Calculated properties

Compound; Method; Remark; Result
a single Mg adatom on Mo(211); transition-state theory on r²SCAN+rVV10; "this method missed its lab check on barriers; the slab's magnetism may be an artefact"; "adatom hop rate per path along the second-easiest diffusion direction at 25 °C 5.7e-08 s⁻¹; adatom hop rate per path along the second-easiest diffusion direction at 100 °C 0.00064 s⁻¹; adatom hop rate per path along the second-easiest diffusion direction at 250 °C 27 s⁻¹; adatom hop rate per path along the second-easiest diffusion direction at 400 °C 9800 s⁻¹"
adsorbed Ag monomer on Cu(110) stretched biaxially by 1.5%; transition-state theory on PBEsol with r²SCAN+rVV10's prefactor; not checked against measurements; "adatom hop rate per path along the second-easiest diffusion direction at 25 °C 1.7e-06 s⁻¹; adatom hop rate per path along the second-easiest diffusion direction at 100 °C 0.0076 s⁻¹; adatom hop rate per path along the second-easiest diffusion direction at 250 °C 110 s⁻¹; adatom hop rate per path along the second-easiest diffusion direction at 400 °C 22000 s⁻¹"
single magnesium atom on the (211) face of tungsten; transition-state theory on PBEsol; the same calculation in r2SCAN+rVV10 missed its lab check on barriers; "adatom hop rate per path along the second-easiest diffusion direction at 25 °C 7.8e-07 s⁻¹; adatom hop rate per path along the second-easiest diffusion direction at 100 °C 0.0050 s⁻¹; adatom hop rate per path along the second-easiest diffusion direction at 250 °C 110 s⁻¹; adatom hop rate per path along the second-easiest diffusion direction at 400 °C 28000 s⁻¹"
Bi/InP(110) (single adatom, bare surface); transition-state theory on r²SCAN+rVV10; this method missed its lab check on barriers; "adatom hop rate per path along the second-easiest diffusion direction at 25 °C 1.7e-06 s⁻¹; adatom hop rate per path along the second-easiest diffusion direction at 100 °C 0.0075 s⁻¹; adatom hop rate per path along the second-easiest diffusion direction at 250 °C 110 s⁻¹; adatom hop rate per path along the second-easiest diffusion direction at 400 °C 22000 s⁻¹"
single zinc atom supported on bare m-HfO2(-111); transition-state theory on HSE06//r²SCAN+rVV10 with r²SCAN+rVV10's prefactor; the same calculation in r2SCAN+rVV10 missed its lab check on barriers; "adatom hop rate per path along the second-easiest diffusion direction at 25 °C 3.9e+11 s⁻¹; adatom hop rate per path along the second-easiest diffusion direction at 100 °C 8.9e+11 s⁻¹"
one Ge adatom on H/Si(100)-(2×1) with H–Si–Si–H dimers; transition-state theory on PBEsol; "the same calculation in r2SCAN+rVV10 missed its lab check on barriers; the prefactor is assumed, and may be tenfold off"; "adatom hop rate per path along the second-easiest diffusion direction at 25 °C 0.00014 s⁻¹; adatom hop rate per path along the second-easiest diffusion direction at 100 °C 0.39 s⁻¹; adatom hop rate per path along the second-easiest diffusion direction at 250 °C 3500 s⁻¹; adatom hop rate per path along the second-easiest diffusion direction at 400 °C 590000 s⁻¹"
single fluorine atom on the (10-10) face of ruthenium; transition-state theory on PBEsol; the same calculation in r2SCAN+rVV10 missed its lab check on barriers; "adatom hop rate per path along the second-easiest diffusion direction at 25 °C 200 s⁻¹; adatom hop rate per path along the second-easiest diffusion direction at 100 °C 27000 s⁻¹; adatom hop rate per path along the second-easiest diffusion direction at 250 °C 7.2e+06 s⁻¹; adatom hop rate per path along the second-easiest diffusion direction at 400 °C 1.6e+08 s⁻¹"
a single H adatom on bare RuO2(110); transition-state theory on r²SCAN+rVV10 with rev-vdW-DF2's prefactor; "this method missed its lab check on barriers; the slab's magnetism may be an artefact"; "adatom hop rate per path along the second-easiest diffusion direction at 25 °C 3.3e-24 s⁻¹; adatom hop rate per path along the second-easiest diffusion direction at 100 °C 7.6e-17 s⁻¹; adatom hop rate per path along the second-easiest diffusion direction at 250 °C 2e-08 s⁻¹; adatom hop rate per path along the second-easiest diffusion direction at 400 °C 0.00093 s⁻¹"
a single W adatom on Ir(110); transition-state theory on RPBE with PBEsol's prefactor; the same calculation in r2SCAN+rVV10 missed its lab check on barriers; "adatom hop rate per path along the second-easiest diffusion direction at 25 °C 1e-19 s⁻¹; adatom hop rate per path along the second-easiest diffusion direction at 100 °C 1.9e-13 s⁻¹; adatom hop rate per path along the second-easiest diffusion direction at 250 °C 2.6e-06 s⁻¹; adatom hop rate per path along the second-easiest diffusion direction at 400 °C 0.023 s⁻¹"
a single In adatom on bare anatase TiO2(101); transition-state theory on rev-vdW-DF2 with r²SCAN+rVV10's prefactor; the same calculation in r2SCAN+rVV10 missed its lab check on barriers; "adatom hop rate per path along the second-easiest diffusion direction at 25 °C 0.18 s⁻¹; adatom hop rate per path along the second-easiest diffusion direction at 100 °C 81 s⁻¹; adatom hop rate per path along the second-easiest diffusion direction at 250 °C 86000 s⁻¹; adatom hop rate per path along the second-easiest diffusion direction at 400 °C 4.1e+06 s⁻¹"